Computed values

* rhombohedral Ca2AgPt3 (R-3m): PBEsol cell volume per atom 19 Å³/atom
* hexagonal FePdS2 (P-6m2), -2% [0001] uniaxial strain: r2SCAN density of states N(E) averaged over approximately EF ± 0.2 eV 0.519 states/eV per atom, average Fermi velocity 3.956 10⁵ m/s, near-EF spin polarization 28.83 %, largest on-site spin moment 2.548 μB
* rhombohedral Cu3TeS3F (R3m): PBEsol orientationally averaged effective hole mass (harmonic average) 0.636 m0
* monoclinic indium germanate, [001], [010] shear strain component = +4.5%: HSE06+BSE n(589 nm) with excitonic effects 1.957
* monoclinic In2Ga2ZnCuO8 (Pm): r2SCAN lattice constant a 5.818 Å, unit-cell parameter b 3.363 Å, cell parameter along the c axis 8.569 Å, density 6.359 g/cc, ⟨dNN⟩ 1.973 Å, lattice angle β of the conventional cell 102.9 deg
* tetragonal SrAg6As2 (P4/mmm), external pressure of 6 GPa: OFR2 calculated bandgap energy 0.0 eV
* triclinic CdSnSTe (P1): PET-OMat-S (machine-learned potential) transverse elastic wave velocity in the polycrystal 1.180 km s⁻¹, Debye temperature ΘD from the average sound velocity 129.6 K
* tetragonal FeMnPt3Ni (P4mm), external pressure of 6 GPa: PBEsol (remark: not the ground state) calculated bandgap energy 0.0 eV